{"formula": "W occupying one In site near the interface between (001)-oriented bixbyite In2O3 and an amorphous Al2O3 overlayer", "case": "located in bixbyite-type In2O3 at a distance of 0.9 Å from interface 1", "xc": "HISS", "remark": "one site in one model; the same calculation in HSE06 missed its lab check", "+3/+2 thermodynamic transition level with respect to the VBM of bixbyite In2O3 [eV]": 2.81}